Simulation summary

formula & symmetry & system & functional & remark & result \\
\hline
an interstitial O2 molecule in amorphous In-Zn oxide (In:Zn = 1:1) & - & at a site beside a void where it rests at charge 0 as a triplet O2 molecule, with O bonded to no metal, and O bonded to In at 2.41 Å, In at 2.62 Å, Fermi level at the conduction band minimum, against O2 gas & HSE06 hybrid DFT & a learned potential made the glass; not checked against measurements, and a related check on crystals missed; without dispersion; one site in one model & energy required to form the defect in charge state 0 1.41 eV; energy required to form the defect in charge state -1 0.57 eV; energy required to form the defect in charge state -2 0.62 eV \\
gaseous ZrCl4(C2H4) & - & name: tetrachloro(ethylene)zirconium & CCSD(T)//ωB97X-D3(BJ) & not checked against measurements; DFT may falsely share the charge between the ion's pieces & adiabatic ionization potential (cation consists of loosely bound fragments) 9.93 eV \\
alpha-alumina & - & Pt incorporated on the Al sublattice, spin-polarized, total moment 1 μB at charge state -2 and 0 μB at charge state -3 & HSE06 hybrid DFT & one charge is never the lowest (negative U); such values missed their lab check & lattice relaxation energy in charge state -2, starting from the relaxed structure of charge state -3 1.56 eV; S (q = -2, from the q = -3 geometry) 58; effective phonon energy at charge -2, -2/-3 configuration coordinate 22 meV; lattice relaxation energy in charge state -3, starting from the relaxed structure of charge state -2 1.61 eV; S (q = -3, from the q = -2 geometry) 51; effective phonon energy at charge -3, -2/-3 configuration coordinate 25 meV \\
amorphous SiO$_{2}$ with 4.1 OH/nm² & - & band of the rock of CH2 bonded to C and N (mixed with the rock of CH3 bonded to C; 2 modes per cell) at the reacting site after the step O-H* + O-Hf(NEtMe)3* → (O)2Hf(NEtMe)2* + HNEtMe (earlier: Hf(NEtMe)4 binds at O-H and loses NEtMe as HNEtMe), supercell cross-section 1.5 nm² & GGA-PBEsol & not checked against measurements; one small patch, and a learned potential made the glass; the product may have lower forms; rough, from few k-points & infrared band strength per cell, summed over the two in-plane axes 11 km/mol \\
amorphous In-Ga-Zn-O (In:Ga:Zn = 2:3:1) & - & O atom (bonded to 3 In and 1 Zn; 3.58 Å from the defect) at an O vacancy (charge +2; the missing O was bonded to 4 In; nearest metals In at 2.0 Å, In at 2.3 Å, In at 2.3 Å, In at 2.4 Å and Ga at 3.8 Å) & r2SCAN meta-GGA & not checked against measurements; a learned potential made the glass; includes a lasting rearrangement of the glass; without the cell's charged background, about 0.2 eV higher per unit of positive charge; with the core hole its sign may differ & initial-state O 1s core-level binding energy shift relative to the O average in the defect-free film -0.03 eV; change in the atom's initial-state O 1s binding energy on introducing the defect -0.10 eV \\
diamond cubic Si & Fd-3m & N on Si's site next to S on Si's site, charge 0, spin 1/2, about C3v symmetry, nucleus: Si with 1 S at 2.31 Å and 3 Si at 2.33 to 2.35 Å, with the most spin, mean of 3 alike & PBEsol on HSE06 geometries & the cell is far too small for this state; sensitive to the k-mesh; the isotropic part lacks core polarization & ²⁹Si isotropic hf coupling (A$_{xx}$ + A$_{yy}$ + A$_{zz}$)/3 -12.8 MHz; axial spin-dipolar term b of the ²⁹Si A-tensor (A∥ = a$_{iso}$ + 2b) -4.98 MHz \\
rutile tin dioxide & P4$_{2}$/mnm, #136 & pair made of Zn incorporated on the Sn sublattice and the O vacancy, charge +1, spin 1/2, about Cs symmetry, nucleus: Sn with 6 O at 2.04 to 2.08 Å, 4.77 Å from the atom with the most spin, mean of 2 alike & PBEsol on HSE06 geometries & - & Voronoi atomic spin population ρ 0.000 electrons \\
isolated Ag adatom on monolayer WSe$_{2}$ under 1.5% biaxial tensile strain & - & - & transition-state theory on r²SCAN+rVV10 & this method missed its lab check on barriers; only a scale, as the barrier is under 3 kT & single-path hopping rate in the most favourable direction at 25 °C 6.7e+10 s⁻¹; single-path hopping rate in the most favourable direction at 100 °C 1.1e+11 s⁻¹; single-path hopping rate in the most favourable direction at 250 °C 2e+11 s⁻¹; single-path hopping rate in the most favourable direction at 400 °C 2.8e+11 s⁻¹ \\
surface reaction SiClN(CH$_{3}$)$_{2}$(a) → SiN(CH$_{3}$)$_{2}$(a) + Cl(a) on the Si termination of HfSi(210) (unit cell axes b < c < a) & - & - & r²SCAN+rVV10//rev-vdW-DF2 & the same calculation in rev-vdW-DF2 missed its lab check & activation energy from the adsorbed reactant 0.20 eV \\
one H-for-Si substitution 4.4 Å deep in tetragonal MoSi$_{2}$(112) with Si termination & - & H relaxed to one side of the vacancy, including the energy of vacancy formation & rev-vdW-DF2 & - & h_H above the clean-surface top atomic plane -4.01 Å; distance of H from the ideal lattice position 0.88 Å; H–Mo NN distance 1.77 Å; H–Si NN distance 2.19 Å; AIM atomic charge q_H -0.27 e; Δr$_{max}$ (host atoms) 0.15 Å \\
wurtzite aluminum nitride & - & pair made of Ga incorporated on the Al sublattice and the Al vacancy, spin-polarized, total moment 2 μB at charge state -1 and 1 μB at charge state -2 & HISS & - & total mass-weighted distortion ΔQ (-1/-2) 1.26 amu^½ Å; maximum atomic displacement between charge states -1 and -2 0.12 Å \\
wurtzite gallium nitride & P6$_{3}$mc, #186 & pair made of B incorporated on the Ga sublattice and Fe incorporated on the Ga sublattice, charge 0, spin 5/2, about C1 symmetry, nucleus: Ga with 4 N at 1.95 to 1.96 Å, 3.24 Å from the atom with the most spin & r²SCAN on HSE06 geometries & - & e²qQ/h for ⁶⁹Ga -2.29 MHz; Voronoi atomic spin population ρ 0.010 electrons \\